Simulation summary

gas-phase dissociation AlH2Me⁺ → AlHMe + H⁺; ωB97M-V//ωB97X-D3(BJ) (remark: not checked against measurements); dissociation energy D_0: 7.58 eV
SiH(NMe2)3 adsorbed on bare Si(100), with buckled dimers (p(2×2)), coverage 0.85 per nm², reacted: split into SiC4H13N2 (on Si) and C2H6N (on Si), 1 Si-N bond opened; rev-vdW-DF2//r2SCAN+rVV10 (remark: the same calculation in r2SCAN+rVV10 missed its lab check; other products may be lower); reactive adsorption energy from the gas (negative if exothermic): -3.02 eV